Within DFT (r2SCAN), N substituting for C in Ta4NbC4 [I4/m] (1 in 16) is found to have a lattice parameter a of 6.987 Å, a lattice parameter c of 4.467 Å, a mean distance between the dopant and its 6 nearest neighbours of 2.224 Å and a ΔV/V (per-atom volumes) of -0.362 %.
Within DFT (r2SCAN), Co7Cu [#44] is found to have a lattice parameter a of 2.470 Å, a b lattice parameter of 16.19 Å, a lattice parameter c of 4.313 Å, a density of 9.168 g/cm3, an average nearest-neighbor distance of 2.436 Å and a separation of the closest pair of atoms of 2.422 Å.
Within DFT (r2SCAN), Cs replacing K in ordered K0.5Na0.5CdSb [#164] (1/4 substitution) is found to have a lattice parameter a of 4.863 Å, a lattice parameter c of 9.058 Å, a mean distance between the dopant and its 6 nearest neighbours of 3.860 Å and a ΔV/V (per-atom volumes) of 2.192 %.
Within DFT (r2SCAN), Ti replacing Nb in Nb4O5 [#137] (1/16 substitution) is found to have a lattice parameter a of 6.643 Å, a lattice parameter c of 4.818 Å, a mean distance between the dopant and its 5 nearest neighbours of 2.052 Å and a ΔV/V (per-atom volumes) of -0.379 %.
As substituting for Cu in L12 PdCu3 [Pm-3m] (1 in 24) was studied in DFT (r2SCAN), where its lattice parameter a equals 3.684 Å, its mean distance between the dopant and its 12 nearest neighbours equals 2.637 Å and its ΔV/V (per-atom volumes) equals 0.963 %.
Within DFT (r2SCAN), Ti5Mo3C2N2 [#5] is found to have a lattice parameter a of 5.887 Å, a b lattice parameter of 8.679 Å and a lattice parameter c of 5.945 Å.
TiWRu3Co3 [P4mm] was studied in DFT (r2SCAN), where its lattice parameter a equals 3.700 Å and its lattice parameter c equals 7.410 Å.
Within DFT-PBEsol, CoIrAl6 [#8] is found to have a lattice parameter a of 4.839 Å, a b lattice parameter of 2.797 Å, a lattice parameter c of 17.49 Å, a density of 5.818 g/cm3, an average nearest-neighbor distance of 2.648 Å and an average bond length from Ir to its 12 closest atoms of 2.684 Å.
Within DFT (r2SCAN), YPtZnAl2 [#107] is found to have a lattice parameter a of 4.109 Å and a lattice parameter c of 10.93 Å.
ZrSnTe4 [P2/m] was studied in r2SCAN+D3(BJ), where its lattice parameter a equals 6.680 Å, its b lattice parameter equals 3.980 Å, its lattice parameter c equals 7.300 Å, its density equals 6.164 g/cm3, its average nearest-neighbor distance equals 2.913 Å and its β (conventional cell) equals 90.32 deg.
Cr replacing Si in orthorhombic BaSiO3 (1/8 substitution) was studied in hybrid DFT (HSE06), where its lattice parameter a equals 4.571 Å, its b lattice parameter equals 5.633 Å, its lattice parameter c equals 12.64 Å, its mean distance between the dopant and its 4 nearest neighbours equals 1.764 Å and its ΔV/V (per-atom volumes) equals 0.562 %.
Zn substituting for In in Pd3InSn2 [C2/m] (1 in 6) was studied in DFT (r2SCAN), where its lattice parameter a equals 7.079 Å, its b lattice parameter equals 12.10 Å, its lattice parameter c equals 5.587 Å, its mean distance between the dopant and its 6 nearest neighbours equals 2.625 Å and its ΔV/V (per-atom volumes) equals -1.064 %.
Within DFT (r2SCAN), Ta replacing Sc (site 1 of 5) in Sc12TiAl3 [#123] (1/24 substitution) is found to have a lattice parameter a of 4.414 Å, a lattice parameter c of 17.79 Å, a mean distance between the dopant and its 12 nearest neighbours of 3.085 Å and a ΔV/V (per-atom volumes) of -1.361 %.
ZrTa2NbN4 [#187] was studied in DFT (r2SCAN), where its lattice parameter a equals 3.002 Å and its lattice parameter c equals 11.19 Å.
Y2MnPt3Al4 [#115] was studied in DFT (r2SCAN), where its lattice parameter a equals 4.137 Å and its lattice parameter c equals 10.74 Å.
Ge substituting for As (6-fold site) in WAs2 [C2/m] (1 in 24) was studied in DFT (r2SCAN), where its lattice parameter a equals 9.080 Å, its b lattice parameter equals 3.344 Å, its lattice parameter c equals 7.710 Å, its mean distance between the dopant and its 6 nearest neighbours equals 2.613 Å and its ΔV/V (per-atom volumes) equals -0.161 %.